{"compound": "α-quartz SiO2", "space_group": "P3221", "system": "vacancy of O next to a vacancy of Si, charge -1, spin 1/2, about C1 symmetry, nucleus: O with 1 Si at 1.59 Å, with the most spin", "method": "DFT-HSE06", "net p spin on the atom (in its PAW sphere) [electrons]": 0.404}
{"compound": "filled skutterudite Os₄LaSb₁₂", "system": "crystal structure from r2SCAN", "method": "HSE06 + Boltzmann transport with a constant mean free path", "remark": "not checked against measurements", "transverse orbital magnetoresistance Δρ/ρ (averaged over three axes, with field times mean free path at 100 T nm) [%]": 2.5, "transverse orbital magnetoresistance Δρ/ρ (averaged over three axes, with field times mean free path at 1000 T nm) [%]": 58, "longitudinal orbital magnetoresistance Δρ/ρ (averaged over three axes, with field times mean free path at 100 T nm) [%]": 1.3, "longitudinal orbital magnetoresistance Δρ/ρ (averaged over three axes, with field times mean free path at 1000 T nm) [%]": 24}
{"compound": "diamond-cubic Ge", "space_group": "Fd3̄m", "system": "Ruᵢ, atoms exchanged with reservoirs of the pure elements", "method": "DFT-HSE06", "remark": "an unsure finite-size correction; a lower state may be missing; a hybrid suits this metal reservoir poorly; not checked against measurements", "formation energy with Fermi level in mid gap [eV]": 3.07, "most stable charge with Fermi level in mid gap [e]": -1, "formation energy with Fermi level at valence band top (charge +1) [eV]": 2.75, "formation energy with Fermi level at valence band top (charge 0) [eV]": 3.07, "formation energy with Fermi level at valence band top (charge -1) [eV]": 3.45}
{"compound": "elementary step cyclo[CH(SiCl)CHCHCHCH]* → C5H5* + SiCl* on TiSi(210) (Si termination, cell axes b < c < a)", "method": "rev-vdW-DF2", "remark": "not checked against measurements", "reaction energy (each species adsorbed separately) [eV]": -0.24}
{"compound": "gaseous PhCHO", "system": "name: benzaldehyde", "method": "binary-encounter-Bethe (BEB) theory on Hartree-Fock orbitals with an ωB97M-V threshold", "remark": "not checked against measurements", "electron-impact ionization rate coefficient (Maxwellian electrons, kT = 2 eV) [m³/s]": 3.7e-16, "electron-impact ionization rate coefficient (Maxwellian electrons, kT = 3 eV) [m³/s]": 2.8e-15, "electron-impact ionization rate coefficient (Maxwellian electrons, kT = 5 eV) [m³/s]": 1.8e-14, "electron-impact ionization rate coefficient (Maxwellian electrons, kT = 10 eV) [m³/s]": 9.6e-14}
{"compound": "bare amorphous InGaZnO4", "system": "surface O atom (bonded to Ga, and to Si of the adsorbate; 0.5 Å above the adsorbate-free surface's top heavy atom) beside reacted SiH2Cl2 (split into ClH2Si (on O and Zn) and Cl (on Ga)), coverage 0.86 per nm²", "method": "PBEsol ΔSCF on r2SCAN+rVV10 geometries", "remark": "its lab check passed, but had no case like this; one small patch, and a learned potential made the glass; other products may be lower", "core-level O 1s binding energy (from the vacuum level of the adsorbate-free surface, calibrated to one measured line) [eV]": 537.31, "core-level O 1s binding-energy shift (relative to the substrate's own line) [eV]": 1.22}
{"compound": "indium gallium oxide (amorphous, 2 In per 1 Ga)", "system": "O atom (bonded to 4 In; 3.26 Å from the defect) (the lower in coupling of 2 such) at interstitial H (charge +1; as a hydroxyl; nearest metals In at 2.4 Å, In at 2.6 Å, In at 2.7 Å, In at 2.7 Å and Ga at 2.9 Å)", "method": "LAK on r2SCAN geometries", "remark": "such values missed their lab check; a learned potential made the glass", "quadrupole coupling C_Q of ¹⁷O [MHz]": -1.87}
{"compound": "gas-phase reaction AlH3(NEtMe2) → AlH(NEtMe2) + H2", "method": "r2SCAN-D4//PBE0-D3(BJ)", "remark": "not checked against measurements", "reaction enthalpy at 298 K [kJ/mol]": 194.2}
{"compound": "amorphous oxide with a metal composition of In:Ga:Zn = 4:2:3", "system": "O atom (bonded to 2 In and 2 Zn; 3.17 Å from the defect) at an O vacancy (charge +2; the missing O was bonded to 1 In, 1 Ga and 2 Zn; nearest metals Zn at 2.3 Å, Zn at 2.3 Å, Ga at 2.9 Å, Ga at 3.2 Å and In at 3.7 Å)", "method": "LAK on r2SCAN geometries", "remark": "such values missed their lab check; a learned potential made the glass; includes a lasting rearrangement of the glass", "quadrupole coupling C_Q of ¹⁷O [MHz]": 2.62}
{"compound": "the reaction MoH2Cp2* → MoH2(Cp)* + (Cp)* on Mo(110) precovered with 1.1 (Cp) per nm²", "system": "1.75 nm² cell", "method": "rev-vdW-DF2", "remark": "this method missed its lab check on clean surfaces' barriers; the barrier may be far too high, as the path may not begin at the reactant's lowest pose; the clean surface was searched harder than the layer; the clean surface's value is doubtful", "energy of the transition state less that on the clean surface, both relative to the gas [eV]": 0.48}
{"compound": "a free-standing (101) film of 12 cation layers cut from polar orthorhombic (Pca21) ZrO2", "system": "polar axis c, 1×2 cell, with 1 × (O²⁻ added on the positive face and O²⁻ taken off on the negative face) per 74 Å² cell", "method": "r2SCAN+rVV10", "remark": "not checked against measurements", "mean cation Bader charge in cation layer 1 (counted from the polarization's positive face) [e]": 2.58, "mean cation Bader charge in cation layer 2 (counted from the polarization's positive face) [e]": 2.66, "mean cation Bader charge in cation layer 3 (counted from the polarization's positive face) [e]": 2.67, "mean cation Bader charge in cation layer 4 (counted from the polarization's positive face) [e]": 2.68, "mean cation Bader charge in cation layer 5 (counted from the polarization's positive face) [e]": 2.68, "mean cation Bader charge in cation layer 6 (counted from the polarization's positive face) [e]": 2.68}
{"compound": "extra Cu atom in porous organosilicate glass (SiCOH) with two methyl groups to three Si", "system": "net charge +1, mean of per-cell minimum-energy sites", "method": "DFT-r2SCAN", "remark": "the glass is a bond-switching model", "Bader charge of Cu [e]": 0.71, "net spin moment [μB]": 0}
{"compound": "porous carbon-doped oxide (SiCOH) with a methyl-to-silicon ratio of 2:3 (Si₂₇C₁₈O₄₅H₅₄ supercell)", "system": "one Cl2 molecule", "method": "transition-state theory on PBE0-D3(BJ) on r2SCAN+rVV10 geometries", "remark": "not checked against measurements; the glass is a bond-switching model; for the intact gas, which may also react with the glass; uncertain by an order of magnitude or more; a real film may be far more permeable; in some cells what the saddle joins is unconfirmed, or one of the path's saddles is unconfirmed, so the barrier may be too low, or the top is approximate, as no saddle converged, or a lower path may be missing, or the barrier is only a lower bound for its path", "log10 of the permeability in mol/(m s Pa) (dilute gas, 200 °C, median over 5 cells)": -12.2, "log10 of the permeability in mol/(m s Pa) (dilute gas, 400 °C, median over 5 cells)": -12.7}
{"compound": "MnP-type NiSi", "space_group": "Pnma", "system": "Ni-vacancy-assisted migration of Ni-site Nb, path: the lowest for long-range travel along one line", "method": "DFT-PBEsol", "remark": "a rival form or path lies close; not checked against measurements", "lowest principal value of the saddle's elastic dipole less the ground state's orientation average (positive if it expands the crystal) [eV]": -3.9, "middle principal value of the saddle's elastic dipole less the ground state's orientation average (positive if it expands the crystal) [eV]": 0.0, "highest principal value of the saddle's elastic dipole less the ground state's orientation average (positive if it expands the crystal) [eV]": 17.1}
{"compound": "sinoite (Si₂N₂O)", "system": "Vac_N–Hᵢ, charge +1, spin 1/2, about C1 symmetry, nucleus: Si with 1 O at 1.60 Å and 2 N at 1.69 to 1.71 Å, with the most spin", "method": "DD-PBE0 on HSE06 geometries", "remark": "this charge is never the stable one; the isotropic part lacks core polarization", "isotropic ²⁹Si hyperfine coupling a [MHz]": -328, "axial ²⁹Si hyperfine coupling b (A∥ = a + 2b) [MHz]": -30.0}
{"compound": "gas-phase reaction Zn(C2H5)(dmap) → Zn(C2H5) + dmap", "system": "dmap: 1-dimethylamino-2-propoxide", "method": "a collision-limit estimate on ωB97M(2)//PBE0-D3(BJ) with Lindemann falloff", "remark": "not checked against measurements", "log10 of an upper bound on the rate constant in s⁻¹ (300 °C, in 100 Pa of N2)": -17.9}
{"compound": "interstitial Sb atom in amorphous hydrogenated silicon nitride, a-SiN:H, containing 20 at.% H", "system": "charge state -1, E_F at midgap, averaged over the lowest-energy site of each cell", "method": "PBEsol on r2SCAN geometries", "remark": "not checked against measurements; the glass is a bond-switching model; the guest binds to a flaw of the glass in some cells", "solution energy (against bulk Sb) [eV]": 1.69, "solution energy (against a free Sb atom) [eV]": -1.41}
{"compound": "CO₂/α-Al₂O₃(0001) adsorption system, bare surface", "system": "not dissociated, surface concentration 0.73E14 cm-2", "method": "r2SCAN+rVV10", "net Bader charge on the adsorbate [e]": -0.34, "vacuum level shift on adsorption [eV]": 0.21}
{"compound": "Ti2Cd", "space_group": "I4/mmm", "system": "r2SCAN structure", "method": "LAK", "product ρλ of resistivity and mean free path (constant mean free path, along a) [×10⁻¹⁶ Ω m²]": 18.1, "product ρλ of resistivity and mean free path (constant mean free path, along c) [×10⁻¹⁶ Ω m²]": 33.4, "product ρλ of resistivity and mean free path (constant mean free path, from the conductivity's mean over directions) [×10⁻¹⁶ Ω m²]": 21.3}
{"compound": "tetragonal (P42/nmc) HfO₂:Ta,N with Ta at a cation-site fraction of 12.5% and N at an anion-site fraction of 6.25%", "system": "fully relaxed, single Hf₂₈Ta₄O₆₀N₄ SQS", "method": "DFT-r2SCAN", "remark": "not checked against measurements; the tetragonal cell is distorted, and is tetragonal only on average", "mean optical permittivity": 4.97}
{"compound": "Pca2₁ Hf₀.₅Zr₀.₅O₂ with 3.12% Zn on cation sites, compensated by vacancies on 1.56% of O sites", "system": "(001) film, 0% biaxial strain, Zr₁₆Hf₁₅ZnO₆₃ SQS cell, single domain, axis 1 = long axis, axis 3 ∥ P (fluorite reference)", "method": "DFT-r2SCAN", "remark": "not checked against measurements", "piezoelectric constant e33 [C/m²]": -1.23, "piezoelectric constant e31 [C/m²]": -1.78, "piezoelectric constant e32 [C/m²]": -1.65, "piezoelectric constant e15 [C/m²]": -0.26, "piezoelectric constant e24 [C/m²]": 0.64}
{"compound": "gaseous InCl(OH)2", "system": "name: chlorodihydroxoindium", "method": "PBE0-D3(BJ)//ωB97X-D3(BJ)", "remark": "not checked against measurements", "vertical ionization energy [eV]": 11.05, "adiabatic ionization energy [eV]": 10.34, "vertical electron affinity [eV]": 0.72, "adiabatic electron affinity [eV]": 1.72, "anion vertical detachment energy [eV]": 2.87}
{"compound": "tetragonal ZrO₂:Ge (P42/nmc, Ge at 6.25% of cations)", "system": "Zr₃₀Ge₂O₆₄ SQS supercell, one configuration, matched to the polar phase's (111) plane at +3% biaxial strain, own lowest-energy orientation", "method": "DFT-r2SCAN", "remark": "the same calculation in r2SCAN+rVV10 missed its lab check; the tetragonal cell is distorted, and is tetragonal only on average", "mean static permittivity (at fixed strain)": 35.4, "static permittivity normal to the film (at fixed strain, with its fourfold axis at about 55° to the film's normal)": 25.7, "lowest principal static permittivity (at fixed strain)": 19.7, "middle principal static permittivity (at fixed strain)": 29.2, "highest principal static permittivity (at fixed strain)": 57.2}
{"compound": "the reaction CH2CHCH2* → CH2CHCH* + H* on Ru(0001)", "method": "rev-vdW-DF2", "C-H distance in the transition state (breaking bond) [Å]": 1.56, "magnitude of the transition state's imaginary frequency (rigid slab) [cm-1]": 822, "net Bader charge on the adsorbate in the transition state [e]": -0.53, "zero-point correction to the forward barrier [eV]": -0.13}
{"compound": "anatase TiO₂", "space_group": "I4₁/amd", "system": "F_O–Hᵢ, charge +2, C1 but nearly Cs symmetry, local vibrational mode: the highest of 2, mainly a stretch of O-H", "method": "DFT-r2SCAN", "remark": "the defect's name may not fit its relaxed structure", "anharmonic fundamental wavenumber (along this mode alone) [cm-1]": 3389, "anharmonic first-overtone wavenumber [cm-1]": 6586, "anharmonic fundamental wavenumber (with D in place of H) [cm-1]": 2502, "anharmonic H/D wavenumber ratio": 1.355, "anharmonic change of the wavenumber (from the harmonic one) [%]": -5.1}
{"compound": "cubic InAs", "space_group": "F4̄3m", "system": "Sc_In, neutral, defect concentration 1 × 10²⁰ cm⁻³", "method": "HSE06 (partly with r2SCAN force constants) + T-matrix and Boltzmann transport", "remark": "the same calculation in r2SCAN missed its lab check", "lattice thermal conductivity at 300 K (with only the defect's mass change) [W/(m K)]": 23.1, "lattice thermal conductivity at 300 K (with only the defect's force-constant change) [W/(m K)]": 18.4}
{"compound": "the gas-phase reaction W2O2Cl8 → 2 WOCl4", "method": "optB88-vdW//PBE0-D3(BJ)", "remark": "not checked against measurements", "dissociation enthalpy at 298 K [kJ/mol]": 36.4}
{"compound": "cubic W", "space_group": "Im3̄m", "system": "stretched along [221], otherwise unconstrained", "method": "RPBE", "true tensile stress (at 1% tensile strain) [GPa]": 3.60, "true tensile stress (at 2.5% tensile strain) [GPa]": 8.42, "true tensile stress (at 5% tensile strain) [GPa]": 15.3, "true tensile stress (at 7.5% tensile strain) [GPa]": 21.0, "true tensile stress (at 10% tensile strain) [GPa]": 25.0, "true tensile stress (at 12.5% tensile strain) [GPa]": 28.5}
{"compound": "Si(100)-(2×1), with one Cl on each dimer atom", "system": "etch step (*Si)2(*SiCl)Si• + FNO(g) → (*Si)2(*SiCl)SiF + NO(g) (the dangling bond taking F from FNO), 1.18 nm² cell", "method": "HSE06-D3(BJ)//r2SCAN+rVV10 with a ωB97M-V cluster correction", "remark": "not checked against measurements", "reaction energy (from the separated reactants to the separated products) [eV]": -3.17}
{"compound": "O vacancy near the (112̄0)-oriented 4H-SiC/SiO₂ interface", "system": "0.0 Å into the amorphous SiO2 from interface 1, total charge 0, reaction: Si-Si + H2 → Si-H + H-Si", "method": "r2SCAN+rVV10 + transition-state theory with a kT/h prefactor", "remark": "one path at one site in one model; may include a change elsewhere in the stack; not checked against measurements", "log10 of the zero-point-corrected reverse rate per second (at 125 °C)": -8.2, "log10 of the zero-point-corrected reverse rate per second (at 400 °C)": 0.7}
{"compound": "Pt_4 on graphene", "system": "prior to any reaction with the substrate", "method": "rev-vdW-DF2", "remark": "the same calculation in r2SCAN+rVV10 missed its lab check; the flat form may be barely stable, or a saddle", "energy of the heaped or upright form less the flat-lying form [eV]": -1.51}
{"compound": "TiN(111)/o-Hf₀.₅Zr₀.₅O₂/TiN(111) heterostructure with extra O at an areal density of 5.6 nm⁻²", "system": "Ti atom (bonded to 7 O at 2.08 to 2.23 Å and 1 Zr at 2.62 Å; 3.1 Å from the defect's centre; 2.5 Å into the orthorhombic Hf0.5Zr0.5O2 from the electrode's outer plane that the polarization points towards) at Al on N's site (in the electrode's outer plane that the polarization points towards) in a stack", "method": "r2SCAN ΔSCF", "remark": "atoms' shifts narrowly missed their lab check; one small model of the interface; the oxide has a head-to-head domain wall; includes a wider rearrangement of the stack; atoms move off their sites", "core-level Ti 2p3/2 binding energy (from the Fermi level, calibrated to one measured line) [eV]": 454.64, "core-level Ti 2p binding-energy shift (relative to the mean line inside the electrode without the defect) [eV]": -0.51}